Simulation summary

1. alpha-cristobalite SiO2 (101) surface carrying 4.9 × 10¹⁴ single silanols/cm², band of the symmetric C-H stretch of CH2 bonded to two C (one mode per cell) at the reacting site after the step O-H* + Si(nPr)(OMe)3 → O-Si(nPr)(OMe)2* + MeOH, 1.6 nm² cell: GGA-PBEsol (remark: not checked against measurements; the product may have lower forms) infrared band strength per cell for out-of-plane polarisation 2.1 km/mol
2. H/Si(001)-(2×1), band of the Si-H stretch of SiH2 bonded to two Si (the lower in wavenumber of 2 such; one mode per cell) at the reacting site before the step H* + H* → H2(g) (with both atoms from the first of two neighbouring top atoms that aren't dimerised (SiH-H and GeH-H); each site atom also has an outer H), 2.4 nm² cell: GGA-PBEsol (remark: not checked against measurements; rough, from few k-points) I_IR per cell (in-plane, x + y) 110 km/mol
3. (0001)-oriented β-Si3N4 with 6.0 NH2 and 6.0 NH surface species per nm², band of the antisymmetric Si-N stretch of N bonded to Hf and two Si (one mode per cell) at the reacting site after the step N-HfCl3* + NH3 → N-HfCl2(NH2)* + HCl (earlier: HfCl4 binds at N-H and loses Cl as HCl), 1.5 nm² cell: rev-vdW-DF2 (remark: not checked against measurements; the product may have lower forms) infrared band strength per cell for out-of-plane polarisation 43 km/mol